With LAK on r²SCAN geometries, we obtain for an O atom (bonded to 3 Ga; 2.84 Å from the defect) at an O vacancy holding one H (charge +1; as H on metal; the missing O was bonded to 3 Ga; nearest metals Ga at 1.9 Å, Ga at 2.1 Å, Ga at 2.1 Å, Ga at 3.0 Å and Ga at 3.2 Å) in Ga₂O₃ with an amorphous structure (remark: such values missed their lab check; a learned potential made the glass) a quadrupole coupling C_Q of ¹⁷O of 5.24 MHz.

With r2SCAN, we obtain for an O atom (neighbours Zn at 1.92 Å (which has 4 O), Zn at 2.00 Å (5 O), In at 2.02 Å (4 O); 2.41 Å from the defect) at an O vacancy with one H 2.9 Å away (charge -1; as H on metal; the missing O was bonded to 1 Ga and 2 Zn; the metals nearest to the vacant site are Ga at 1.5 Å, Zn at 1.7 Å, Zn at 1.8 Å, Zn at 2.7 Å and Ga at 3.3 Å) in non-crystalline In–Ga–Zn oxide with [In]:[Ga]:[Zn] = 1:3:6 (remark: such values missed their lab check; a learned potential made the glass; metals trap two of the electrons, and in HSE06 such forms are almost never as stable as charge +1) a quadrupole coupling C_Q of ¹⁷O of -4.97 MHz and a field-gradient asymmetry η of 0.76.

With r2SCAN, we obtain for an O atom (bonded to 2 In and 2 Zn; 3.78 Å from the defect) at interstitial H (charge +1; as a hydroxyl; nearest metals Zn at 2.4 Å, Zn at 2.4 Å, Zn at 2.5 Å, Zn at 2.7 Å and In at 2.7 Å) in non-crystalline In–Ga–Zn oxide with [In]:[Ga]:[Zn] = 1:1:4 (remark: such values missed their lab check; a learned potential made the glass) a quadrupole coupling C_Q of ¹⁷O of -2.90 MHz and a field-gradient asymmetry η of 0.33.

Calculations on an O atom (bonded to 1 In, 1 Ga and 2 Zn; 3.93 Å from the defect) at interstitial H (charge -1; as H on metal; nearest metals In at 1.9 Å, In at 2.0 Å, Ga at 3.0 Å, Ga at 3.2 Å and In at 3.4 Å) in non-crystalline In–Ga–Zn oxide with [In]:[Ga]:[Zn] = 2:3:1 with LAK on r²SCAN geometries (remark: such values missed their lab check; a learned potential made the glass; the structure isn't a minimum in HSE06; usually not the lowest form at this charge) yield a quadrupole coupling C_Q of ¹⁷O of -2.93 MHz.

Calculations on an O atom (neighbours Ga at 1.81 Å (which has 4 O), Ga at 1.95 Å (5 O), In at 2.22 Å (6 O); 2.66 Å from the defect) at an O vacancy (charge 0; the missing O was bonded to 1 In and 3 Ga; nearest metals Ga at 1.6 Å, Ga at 1.7 Å, Ga at 2.3 Å, In at 2.7 Å and Ga at 3.2 Å) in amorphous indium gallium oxide with an atomic In:Ga ratio of 1:2 with LAK on r²SCAN geometries (remark: such values missed their lab check; a learned potential made the glass; the sign means little, as η is near 1) yield a quadrupole coupling C_Q of ¹⁷O of -3.95 MHz and a field-gradient asymmetry η of 0.87.

Calculations on an O atom (neighbours Zn at 2.04 Å (which has 4 O), In at 2.17 Å (5 O), In at 2.18 Å (5 O), In at 2.50 Å (5 O); 2.21 Å from the defect) at an O vacancy (charge +2; the missing O was bonded to 3 In and 1 Zn; nearest metals Zn at 2.1 Å, In at 2.4 Å, In at 2.5 Å, In at 3.0 Å and Zn at 3.7 Å) in amorphous indium zinc oxide with an atomic In:Zn ratio of 2:1 with r2SCAN (remark: such values missed their lab check; a learned potential made the glass; includes a lasting rearrangement of the glass) yield a quadrupole coupling C_Q of ¹⁷O of 1.72 MHz and a field-gradient asymmetry η of 0.40.

With HSE06 on r²SCAN geometries, we obtain for an O atom (bonded to 3 Ga at 1.80 to 2.07 Å) in amorphous Ga-Zn oxide (Ga:Zn = 5:1) (defect-free, quenched sample 5) (remark: such values missed their lab check; a learned potential made the glass) a quadrupole coupling C_Q of ¹⁷O of 5.00 MHz.

Calculations on an O atom (bonded to 1 In, 1 Ga and 1 Zn; 3.86 Å from the defect) at interstitial H (charge -1; as a hydroxyl; nearest metals Ga at 2.5 Å, In at 2.7 Å, In at 2.8 Å, In at 3.2 Å and Ga at 3.2 Å) in non-crystalline In–Ga–Zn oxide with [In]:[Ga]:[Zn] = 1:4:1 with r2SCAN (remark: such values missed their lab check; a learned potential made the glass; metals trap two of the electrons, and in HSE06 such forms are almost never as stable as charge +1) yield a quadrupole coupling C_Q of ¹⁷O of 5.08 MHz and a field-gradient asymmetry η of 0.46.

Calculations on an O atom (bonded to 1 In and 3 Zn; 3.03 Å from the defect) at interstitial H (charge +1; as a hydroxyl; nearest metals Zn at 2.3 Å, Zn at 2.4 Å, In at 2.7 Å, Zn at 2.9 Å and Zn at 3.2 Å) in amorphous indium zinc oxide with an atomic In:Zn ratio of 1:3 with r2SCAN (remark: such values missed their lab check; a learned potential made the glass; includes a lasting rearrangement of the glass; the sign means little, as η is near 1) yield a quadrupole coupling C_Q of ¹⁷O of -2.37 MHz and a field-gradient asymmetry η of 0.92.

With LAK on r²SCAN geometries, we obtain for an O atom (bonded to 4 In; 3.73 Å from the defect) at interstitial H (charge +1; as a hydroxyl; nearest metals Zn at 2.3 Å, In at 2.4 Å, In at 2.6 Å, In at 2.7 Å and In at 3.5 Å) in non-crystalline In–Ga–Zn oxide with [In]:[Ga]:[Zn] = 3:2:1 (remark: such values missed their lab check; a learned potential made the glass) a quadrupole coupling C_Q of ¹⁷O of -1.44 MHz.

Calculations on an O atom (neighbours In at 2.09 Å (which has 5 O), In at 2.14 Å (5 O), Zn at 2.21 Å (4 O), In at 2.21 Å (5 O); 2.48 Å from the defect) at an O vacancy with one H 2.9 Å away (charge -1; as H on metal; the missing O was bonded to 2 In, 1 Ga and 1 Zn; the metals nearest to the vacant site are Ga at 1.4 Å, In at 2.0 Å, In at 2.2 Å, Zn at 2.4 Å and Ga at 3.2 Å) in amorphous In-Ga-Zn oxide (In:Ga:Zn = 3:1:1) with LAK on r²SCAN geometries (remark: such values missed their lab check; a learned potential made the glass; the structure isn't a minimum in HSE06; it may ionize in a larger cell; metals trap two of the electrons, and in HSE06 such forms are almost never as stable as charge +1) yield a quadrupole coupling C_Q of ¹⁷O of 3.05 MHz and a field-gradient asymmetry η of 0.60.

With LAK on r²SCAN geometries, we obtain for an O atom (bonded to 1 In, 1 Ga and 1 Zn; 2.75 Å from the defect) at an O vacancy holding one H (charge +1; as H on metal; the missing O was bonded to 2 Ga and 1 Zn; nearest metals Ga at 1.8 Å, Zn at 2.2 Å, Ga at 2.9 Å, Zn at 3.1 Å and Zn at 3.2 Å) in amorphous In-Ga-Zn oxide (In:Ga:Zn = 1:1:2) (remark: such values missed their lab check; a learned potential made the glass; includes a lasting rearrangement of the glass) a quadrupole coupling C_Q of ¹⁷O of 5.50 MHz.

Calculations on an O atom (bonded to 3 In and 1 Zn; 3.17 Å from the defect) at an O vacancy holding one H (charge -1; as H on metal; the missing O was bonded to 3 In; nearest metals In at 1.7 Å, In at 2.0 Å, In at 2.3 Å, In at 2.9 Å and Zn at 3.4 Å) in amorphous indium zinc oxide with an atomic In:Zn ratio of 5:1 with LAK on r²SCAN geometries (remark: such values missed their lab check; a learned potential made the glass; the structure isn't a minimum in HSE06; it may ionize in a larger cell; metals trap two of the electrons, and in HSE06 such forms are almost never as stable as charge +1) yield a quadrupole coupling C_Q of ¹⁷O of 4.47 MHz.

Calculations on an O atom (bonded to 3 Ga; 2.39 Å from the defect) at an O vacancy holding one H (charge -1; as H on metal; the missing O was bonded to 1 In and 2 Ga; nearest metals Ga at 1.6 Å, Ga at 2.0 Å, In at 2.2 Å, Ga at 3.3 Å and Ga at 3.3 Å) in amorphous In-Ga oxide (In:Ga = 1:5) with r2SCAN (remark: such values missed their lab check; a learned potential made the glass; metals trap two of the electrons, and in HSE06 such forms are almost never as stable as charge +1) yield a quadrupole coupling C_Q of ¹⁷O of 5.63 MHz and a field-gradient asymmetry η of 0.17.

With HSE06 on r²SCAN geometries, we obtain for an O atom (bonded to 3 In at 2.05 to 2.10 Å) in non-crystalline In–Ga–Zn oxide with [In]:[Ga]:[Zn] = 2:1:3 (pristine structure from quench run 7) (remark: such values missed their lab check; a learned potential made the glass) a quadrupole coupling C_Q of ¹⁷O of 5.82 MHz.

With r2SCAN, we obtain for an O atom (bonded to 4 In at 2.22 to 2.47 Å) in amorphous In-Zn oxide (In:Zn = 1:2) (defect-free, quenched sample 7) (remark: such values missed their lab check; a learned potential made the glass) a quadrupole coupling C_Q of ¹⁷O of -1.91 MHz and a field-gradient asymmetry η of 0.57.

Calculations on an O atom (bonded to 1 Ga and 3 Zn; 3.26 Å from the defect) at interstitial H (charge -1; as H on metal; nearest metals Zn at 1.7 Å, Zn at 1.7 Å, Ga at 2.6 Å, Ga at 3.0 Å and Zn at 3.4 Å) in amorphous gallium zinc oxide with an atomic Ga:Zn ratio of 1:1 with r2SCAN (remark: such values missed their lab check; a learned potential made the glass; the structure isn't a minimum in HSE06; usually not the lowest form at this charge; the sign means little, as η is near 1) yield a quadrupole coupling C_Q of ¹⁷O of 3.03 MHz and a field-gradient asymmetry η of 0.91.

Calculations on an O atom (bonded to 1 In and 3 Zn; 3.15 Å from the defect) at an O vacancy (charge 0; the missing O was bonded to 1 In and 3 Zn; nearest metals In at 1.9 Å, Zn at 2.0 Å, Zn at 2.3 Å, Zn at 2.4 Å and In at 2.9 Å) in amorphous indium zinc oxide with an atomic In:Zn ratio of 1:1 with HSE06 on r²SCAN geometries (remark: such values missed their lab check; a learned potential made the glass; it may ionize in a larger cell) yield a quadrupole coupling C_Q of ¹⁷O of -1.81 MHz.

With HSE06 on r²SCAN geometries, we obtain for an O atom (bonded to 4 Zn; 2.54 Å from the defect) at interstitial H (charge +1; as a hydroxyl; nearest metals Zn at 2.4 Å, Zn at 2.4 Å, Zn at 2.5 Å, Zn at 2.5 Å and Zn at 2.7 Å) in amorphous gallium zinc oxide with an atomic Ga:Zn ratio of 1:5 (remark: such values missed their lab check; a learned potential made the glass) a quadrupole coupling C_Q of ¹⁷O of -2.13 MHz.

Calculations on an O atom (of a hydroxyl; neighbours Ga at 1.85 Å (which has 4 O), Ga at 1.87 Å (4 O); H at 1.053 Å; 1.05 Å from the defect) at interstitial H (charge +1; as a hydroxyl; nearest metals Ga at 2.2 Å, Ga at 2.4 Å, Ga at 2.6 Å, Ga at 3.1 Å and Zn at 3.3 Å) in amorphous gallium zinc oxide with an atomic Ga:Zn ratio of 2:1 with r2SCAN (remark: such values missed their lab check; a learned potential made the glass) yield a quadrupole coupling C_Q of ¹⁷O of 5.05 MHz and a field-gradient asymmetry η of 0.40.

With HSE06 on r²SCAN geometries, we obtain for an O atom (bonded to 3 In and 1 Ga at 1.94 to 2.38 Å) in amorphous indium gallium oxide with an atomic In:Ga ratio of 3:1 (pristine structure from quench run 5) (remark: such values missed their lab check; a learned potential made the glass) a quadrupole coupling C_Q of ¹⁷O of -2.07 MHz.

With r2SCAN, we obtain for an O atom (bonded to 3 In and 1 Zn; 3.64 Å from the defect) at an O vacancy (charge +2; the missing O was bonded to 2 In and 1 Ga; nearest metals Ga at 2.2 Å, In at 2.3 Å, In at 2.4 Å, Zn at 3.0 Å and In at 3.0 Å) in amorphous In-Ga-Zn oxide (In:Ga:Zn = 4:1:1) (remark: such values missed their lab check; a learned potential made the glass; includes a lasting rearrangement of the glass) a quadrupole coupling C_Q of ¹⁷O of 3.08 MHz and a field-gradient asymmetry η of 0.61.

With LAK on r²SCAN geometries, we obtain for an O atom (neighbours Ga at 1.96 Å (which has 4 O), Ga at 2.00 Å (4 O), In at 2.15 Å (5 O), In at 2.23 Å (6 O); 2.98 Å from the defect) at an O vacancy (charge +2; the missing O was bonded to 1 In and 2 Ga; nearest metals In at 2.2 Å, Ga at 2.4 Å, Ga at 2.8 Å, In at 2.9 Å and In at 3.4 Å) in amorphous indium gallium oxide with an atomic In:Ga ratio of 1:1 (remark: such values missed their lab check; a learned potential made the glass; includes a lasting rearrangement of the glass) a quadrupole coupling C_Q of ¹⁷O of 1.79 MHz and a field-gradient asymmetry η of 0.55.

Calculations on an O atom (bonded to 3 In; 3.73 Å from the defect) at an O vacancy (charge +2; the missing O was bonded to 3 In and 1 Ga; nearest metals Ga at 2.0 Å, In at 2.3 Å, In at 2.4 Å, In at 2.9 Å and In at 3.5 Å) in non-crystalline In–Ga–Zn oxide with [In]:[Ga]:[Zn] = 10:1:1 with HSE06 on r²SCAN geometries (remark: such values missed their lab check; a learned potential made the glass; includes a lasting rearrangement of the glass) yield a quadrupole coupling C_Q of ¹⁷O of 5.54 MHz.